HSE06 on r2SCAN geometries predicts that a Zn atom (bonded to 4 O; 3.38 Å from the defect) at interstitial H (charge -1; as a hydroxyl; nearest metals Ga at 2.4 Å, In at 2.7 Å, In at 2.8 Å, Ga at 3.1 Å and Zn at 3.4 Å) in amorphous 1:3:2 indium-gallium-zinc oxide (remark: such values missed their lab check; a learned potential made the glass; metals trap two of the electrons, and in HSE06 such forms are almost never as stable as charge +1) has a ⁶⁷Zn NMR quadrupolar coupling parameter C_Q of 40.7 MHz.
HSE06 on r2SCAN geometries predicts that an O atom (bonded to 1 In and 2 Ga; 2.83 Å from the defect) at interstitial H (charge -1; as a hydroxyl; nearest metals Zn at 2.2 Å, In at 2.5 Å, In at 2.6 Å, Ga at 2.7 Å and Zn at 2.7 Å) in amorphous 2:2:1 indium-gallium-zinc oxide (remark: such values missed their lab check; a learned potential made the glass; metals trap two of the electrons, and in HSE06 such forms are almost never as stable as charge +1; includes a lasting rearrangement of the glass) has a ¹⁷O NMR quadrupolar coupling parameter C_Q of 6.51 MHz.
rev-vdW-DF2 predicts that CH2C(C)CH2 on Ru(10-15) (remark: this method missed its lab check) has a formation energy with CH4(g) and H2(g) as reference states of 2.10 eV.
HSE06 gives a fluorine interstitial in InGaZnO4 (indium gallium zinc oxide) [#10] (Ga and Zn ordered in rows, charge +2, spin 3/2, about Cs symmetry, nucleus: In with 6 O at 2.14 to 2.25 Å, 6.61 Å from the atom with the most spin, mean of 2 alike) (remark: the isotropic part lacks core polarization) a smallest-magnitude principal value of the ¹¹⁵In hyperfine tensor of -4.11 MHz, a principal ¹¹⁵In hyperfine coupling constant of intermediate magnitude of -4.30 MHz and a largest-magnitude principal component of the indium-115 hyperfine interaction of -4.31 MHz.
HSE06 on r2SCAN geometries gives an O atom (bonded to 2 Ga and 1 Zn; to 3 Ga and 1 Zn without the defect; 2.46 Å from the defect) at an O vacancy holding one H (charge -1; as H on metal; the missing O was bonded to 2 Ga and 1 Zn; nearest metals Ga at 1.8 Å, Zn at 2.0 Å, Ga at 2.4 Å, Zn at 2.5 Å and Zn at 3.1 Å) in amorphous In-Ga-Zn oxide (In:Ga:Zn = 1:3:6) (remark: such values missed their lab check; a learned potential made the glass; it may ionize in a larger cell; metals trap two of the electrons, and in HSE06 such forms are almost never as stable as charge +1; the sign means little, as η is near 1) a ¹⁷O NMR quadrupolar coupling parameter C_Q of 2.99 MHz.
r2SCAN-D4//ωB97X-D3(BJ) gives the gas-phase ligand exchange Pt(MeCp)(CH3)3 + BCl3 → Pt(MeCp)(CH3)2Cl + BCl2CH3 (remark: not checked against measurements) an enthalpy of reaction at 298 K of -16.2 kJ mol⁻¹.
rev-vdW-DF2 gives the dissociation of adsorbed C2H5 into adsorbed C2H4 and H on Rh(211) (remark: not checked against measurements) a reaction energy with each species adsorbed separately of -0.42 eV.
r2SCAN+rVV10 gives W(CO)6 adsorbed on amorphous Si3N4 with 4.3 NH2 and 4.3 NH per nm² (coverage 0.86 per nm², intact) (remark: one small patch, and a learned potential made the glass; the surface is metastable, as it has a lower form; at best metastable, as a reacted form is lower in r2SCAN+rVV10) a net Bader charge of the adsorbate of -0.04 e and an adsorbate-induced shift of the vacuum level of 0.30 eV.
rev-vdW-DF2//r2SCAN+rVV10 gives In(acac)3 adsorbed on hydroxylated wurtzite ZnO(0001), with 5.6 bridging OH per nm² (molecularly adsorbed at 0.69 per nm²) (remark: not checked against measurements; partly dissociated, with a bond stretched by over 18%; the slab has an unscreened polarization field; a bond of the surface opens) an E_ad (negative values indicate attraction to the surface) of -1.77 eV.
ωB97X-D3(BJ) gives the transition state of the gas-phase ligand exchange MoH2Cp2 + Al(CH3)2Cl → MoHCp2Cl + AlH(CH3)2 (on the singlet surface) a length of the Mo-H bond being cleaved of 2.47 angstrom, a Mayer bond order for the Mo-H bond being cleaved of 0.22, a length of the Al-Cl bond being cleaved of 2.25 angstrom, a Mayer bond order for the Al-Cl bond being cleaved of 0.69, a r(Mo–Cl) for the bond being formed of 3.01 angstrom and a Mayer bond order (MBO) of the Mo–Cl bond being formed of 0.34.
r2SCAN+rVV10 gives SO2 adsorbed on α-cristobalite SiO2(101) with 4.9 single silanols per nm² (coverage 0.61 per nm², intact) an energy cost of deforming the surface to its adsorbed geometry of 0.12 eV, an adsorbate deformation energy of 0.01 eV, an interaction energy of adsorbate and substrate frozen in their adsorbed geometries of -0.67 eV, a change in nonlocal dispersion energy on adsorption of -0.13 eV, an adsorption ΔZPE of 0.04 eV and a maximum harmonic frequency of the adsorbate of 1329 1/cm.
ωB97M-V/SMD//B3LYP-D4 predicts that the first intermediate in the aqueous cleavage of the Si-C bond of SiF3-CH3 (a cluster model of a low-k organosilicate) by OH⁻ (4 further explicit waters, etchant at 1 mol/L, associative path; at this point: adduct) has a Si-C WBO (bond to leaving group) of 0.78, an IAO net charge q(Si) of the central atom of 1.90 e, a net atomic charge of the leaving C from IAO population analysis of -0.94 e and a Wiberg bond order (WBO) of the new silicon–oxygen bond of 0.69.
r2SCAN predicts that N_O in amorphous In-Ga-Zn-O (In:Ga:Zn = 3:1:1) (for E_F at the conduction band minimum and ½N2 and ½O2 reservoirs, at the oxygen site formerly bound to indium at 2.06, 2.06 and 2.17 Å) (remark: a learned potential made the glass; not checked against measurements, and a related check on crystals missed; one site in one model) has an E_f (q = +1) of 4.71 eV and an E_f (q = -1) of 4.05 eV.
r2SCAN+rVV10 gives anatase TiO2(001) with 4.7 terminal OH nm⁻², after Br substitution of 1.6 OH nm⁻² (simulation cell with a 1.28 nm² cross-section parallel to the surface) (remark: a rebuilt layer, which a real surface needn't reach; from a provisional projection) a bond-averaged Br-Ti ICOHP for added Br atoms with Ti coordination number 2 of -2.50 eV and an ICOBI-derived mean bond order of Br–Ti bonds formed by added Br having 2 Ti in the first coordination shell of 0.47.
LDA gives wurtzite-type AlN with zinc substituted on 16.7% and titanium on 16.7% of the cation sites ((0001) monodomain film, in-plane biaxial strain -1%, a single quasi-random Al32Zn8Ti8N48 configuration) (remark: not checked against measurements) a piezoelectric tensor component e33 of 1.52 C/m2, a piezoelectric tensor component e31 of -0.67 C/m2, a piezoelectric tensor component e15 of -0.34 C/m2 and an effective thin-film piezoelectric coefficient e31,f of -1.31 C/m2.
harmonic transition-state theory on rev-vdW-DF2 gives the Ti(CH3)(NH)Cl3 + H → Ti(NH)Cl3 + CH4 reaction with all species adsorbed on N/Ti-terminated TiN(100) (remark: this method missed its lab check on barriers) a 200 °C forward rate constant per site at unit coverages, log10(k/s⁻¹) of 2.0, a 300 °C forward rate constant per site at unit coverages, log10(k/s⁻¹) of 3.7, a 400 °C forward rate constant per site at unit coverages, log10(k/s⁻¹) of 5.0 and a log10(k_rev/s⁻¹) at 300 °C, per site at unit coverages of -9.8.